Q: What does OFR2 give for a neutral $\mathrm{Vac_{Mg}}$ center (site 2 of 2) in Mg$_{3}$MoN$_{4}$ in C2/m, monoclinic (48-atom cell, from the pure elements) (remark: doubtful: it includes the strain energy of another functional's geometry)?
A: The formation energy E$_{f}$ is 6.0 eV.

Task: estimate the LDA result for a neutral $\mathrm{B_{i}}$ center in Hf$_{3}$MnIr$_{2}$ in P4/mmm, tetragonal (24-atom cell, from the pure elements) (remark: doubtful: it includes the strain energy of another functional's geometry).
Answer: formation energy E$_{f}$ -0.3 eV

Q: What does HSE06+D3(BJ) give for a neutral $\mathrm{Vac_{Ta}}$ center (site 2 of 2) in PtSnTa$_{2}$Se$_{8}$ in P3m1, trigonal (36-atom cell, from the pure elements) (remark: doubtful: it includes the strain energy of another functional's geometry)?
A: The formation energy E$_{f}$ is 3.6 eV.

Q: What does MACE-MPA-0 (machine-learned potential) give for a neutral P vacancy (5-fold site) in Ca2ScRh7P3 in I-4m2 (26-atom cell, from the pure elements)?
A: The formation energy E$_{f}$ is 4.1 eV.